Crystal, Space group, Case, Functional, Remark, Highest-frequency Γ mode without LO–TO splitting [cm⁻¹]
Al4NP2As, Cm, on the lattice of Ga4NP2As, DFT (r2SCAN), without LO-TO splitting, 628
trigonal As2 Ga3 In1 P2, "P3m1, No. 156", at 1 GPa, DFT-PBEsol, without LO-TO splitting, 368
NaGe2H3O5, P1, -, hybrid DFT (HSE06), without LO-TO splitting, 3767
rhombohedral Ba1 Ca1 Cu1 In1, "R3m, No. 160", -, DFT-PBEsol, without LO-TO splitting, 168
monoclinic Ge1 Si4 Sn3, "P2, No. 3", -, HSE12s, without LO-TO splitting, 435
rhombohedral Au6 Nb2 Ta1, "R-3m, No. 166", -, hybrid DFT (HSE06), without LO-TO splitting, 183
tetragonal Ag2 Ca1 Se4 Sn1, "I-4, No. 82", -, PET-OMat-S (machine-learned potential), without LO-TO splitting, 210
monoclinic Mo2 O8 Zr1, "C2/m, No. 12", +1.12% shear strain between [100] and [010], r2SCAN+D3(BJ), without LO-TO splitting, 998
MgSn8, I4/mmm, -, hybrid DFT (HSE06), without LO-TO splitting, 162
Mg2ScTaO6, R3, "+1.5% biaxial strain in the (0001) plane, other dimensions held", DFT (r2SCAN), without LO-TO splitting, 770
tetragonal Cd2 Mg1 S2 Se1, "I-4m2, No. 119", -, DFT (r2SCAN), without LO-TO splitting, 337
rhombohedral Ge3 Sc2 Se2 Te4, "R3m, No. 160", -, rVV10, without LO-TO splitting, 245
trigonal Hg2 S1 Te1, "P3m1, No. 156", -, PET-MAD-S 1.6 (machine-learned potential), without LO-TO splitting, 267
tetragonal B1 Sb1 Si2, "I-42d, No. 122", -, SevenNet-0 (machine-learned potential), without LO-TO splitting, 694
rhombohedral Ga2 Ge1 Te4, "R-3m, No. 166", -, r2SCAN+rVV10, without LO-TO splitting, 189
GaAlP2, P-4m2, -0.5% biaxial strain in the (001) plane, DFT (r2SCAN), without LO-TO splitting, 442
trigonal Ga3 P1 Sb2, "P3m1, No. 156", +3% shear strain between [0001] and [11-20], DFT (r2SCAN), without LO-TO splitting, 345
tetragonal Al1 In1 Ir2, "P4/mmm, No. 123", -, hybrid DFT (HSE06), without LO-TO splitting, 370
monoclinic Bi3 Cs3 S1 Se3 Te2, "Cm, No. 8", -, hybrid DFT (HSE06), without LO-TO splitting, 226
BiHBr2, P63/mmc, on the lattice of YHBr2, rVV10, without LO-TO splitting, 750
rhombohedral Cs1 I1 O6 Sr2, "R-3, No. 148", -, DFT (r2SCAN), without LO-TO splitting, 716
trigonal Ge1 Si2, "P3m1, No. 156", -, GFN1-xTB (tight binding), without LO-TO splitting, 441
tetragonal Ga2 Mg1 Sr1 Zn1, "I-4m2, No. 119", +1.5% biaxial strain in the (110) plane, PET-MAD-S 1.6 (machine-learned potential), without LO-TO splitting, 239
tetragonal P1 Pd1 Sr1, "I4_1md, No. 109", -0.5% uniaxial strain along [100], DFT (r2SCAN), without LO-TO splitting, 306